DFT results

When Li2SiP2 (I-42d) is calculated with HSE06, the calculated band gap is 2.27 eV.
When matlockite-type SrBrF (P4/nmm) is calculated with HSE06, the calculated band gap is 6.46 eV.
We ran HSE06 on CaHfN2 (P4/nmm) and found that its calculated band gap is 2.89 eV.
We ran r2SCAN on ordered Zr0.5Ti0.5Cu (Fm-3m) and found that its calculated band gap is 0.00 eV.
When LuOCl (Pmmn) is calculated with HSE06+D3, the calculated band gap is 6.68 eV.
We ran r²SCAN+rVV10 on Ag2PdCl6 (P-31m) and found that its calculated band gap is 0.37 eV.
We ran HSE06 on Li8Sb2O9 (P-1) and found that its calculated band gap is 4.48 eV.
When K3Ag2O4 (C2/m) is calculated with HSE06, the calculated band gap is 2.13 eV.
We ran HSE06 on LiCu2F6 (P42/mnm) and found that its calculated band gap is 1.40 eV.
We ran r2SCAN on Fe9Co16Si7 (Fm-3m) and found that its calculated band gap is 0.00 eV.
We ran HSE06 on LiBF4 (P31) and found that its calculated band gap is 10.35 eV.
We ran r2SCAN on Li3TbHg4 (Im-3m) (remark: 4f levels left out) and found that its calculated band gap is 0.00 eV.
When Co3Mn4O8 (R-3m) is calculated with r²SCAN+U, the calculated band gap is 1.38 eV.
When Sr3Mn2ZnP4 (P3m1) is calculated with HSE06, the calculated band gap is 0.00 eV.
When BaIr2P2 (I4/mmm) is calculated with PBE, the calculated band gap is 0.00 eV.
When Li2PbO3 (Immm) is calculated with r2SCAN, the calculated band gap is 1.46 eV.